formula & symmetry & case & theory & shortest O-Al interatomic distance [Å] & shortest O-V interatomic distance [Å] & distance from O to the nearest ideal Al lattice site (vacant) [Å] \\
\hline
V2AlC & P63/mmc & O trapped at a vacancy of Al, O next to 2 Al and 2 V & r2SCAN meta-GGA & 1.82 & 2.07 & 1.62 \\